Compound; Space group; Case; Method; Result
SiGeO4; F-43m; 1 + 1 superlattice; r²SCAN; V/N 19 A^3/atom
Na2MgGeO4; C2/m; -; SevenNet-0 (machine-learned potential); B0 108 GPa
TiSnS2Te2; P3m1; -; LDA; electronic DOS in a window of about ±0.4 eV centered on the Fermi energy 0.470 states/eV per atom
PdRh; Pmmn; 2:2 superlattice; LDA; electronic DOS in a window of about ±0.4 eV centered on the Fermi energy 1.521 states/eV per atom